First-principles data

r2SCAN gives Ni3Ir2Pt2 (R-3m) (remark: the magnetic order is undecided) a net magnetic moment of 0.00 μB/atom.

r²SCAN+U predicts that double perovskite La2CoTiO6 has a net magnetic moment of 0.00 μB/atom.

HSE06+D3 gives BaIn2SiSe6 (I422) a net magnetic moment of 0.00 μB/atom.

r2SCAN predicts that HfMo8Al (C2/m) has a net magnetic moment of 0.00 μB/atom.

r²SCAN+rVV10 predicts that In5P18 (P3m1) has a net magnetic moment of 0.00 μB/atom.

r2SCAN predicts that TiTa6V12WS38 (P3) has a net magnetic moment of 0.00 μB/atom.

r2SCAN predicts that La3SbS6 (P63) has a net magnetic moment of 0.00 μB/atom.

HSEsol predicts that Pb26CrSe27 (I4/mmm) (remark: the magnetic order is undecided) has a net magnetic moment of 0.07 μB/atom.

PBEsol predicts that Zr28Ti8In8Pb5SnC20Bi6Te (Cm) has a net magnetic moment of 0.00 μB/atom.

r2SCAN gives Sr9Ti4O17 (I4/mmm) a net magnetic moment of 0.00 μB/atom.

r2SCAN predicts that cesium graphite (Fddd) has a net magnetic moment of 0.00 μB/atom.

r2SCAN predicts that HfZr2Si2 (P4/mbm) has a net magnetic moment of 0.00 μB/atom.

PBEsol predicts that ZrRuBeSi (F-43m) has a net magnetic moment of 0.00 μB/atom.

r2SCAN gives ScZr2Co3Sb3 (Imm2) (remark: the magnetic order is undecided) a net magnetic moment of 0.08 μB/atom.

r²SCAN+rVV10 gives KPtIn (P2_1/c) a net magnetic moment of 0.00 μB/atom.

PBEsol predicts that ScPdSn (F-43m) has a net magnetic moment of 0.00 μB/atom.

r2SCAN gives Ba35GdInGe15O4 (Pm) a net magnetic moment of 0.00 μB/atom.

r2SCAN gives La5Ni11 (R3m) a net magnetic moment of 0.00 μB/atom.

r2SCAN predicts that NbVN3 (Cmcm) (remark: the magnetic order is undecided) has a net magnetic moment of 0.00 μB/atom.

r²SCAN+rVV10 gives Sb4Te (P3m1) a net magnetic moment of 0.00 μB/atom.

r²SCANh gives CsLaTe4 (P4/nbm) a net magnetic moment of 0.00 μB/atom.

r²SCAN+rVV10 gives Ce4Si3 (I-43d) (remark: the magnetic order is undecided) a net magnetic moment of 0.57 μB/atom.

r2SCAN predicts that Ga2SiO5 (Pnnm) has a net magnetic moment of 0.00 μB/atom.

r2SCAN gives RbHf4Ta2N9 (Cmmm) a net magnetic moment of 0.00 μB/atom.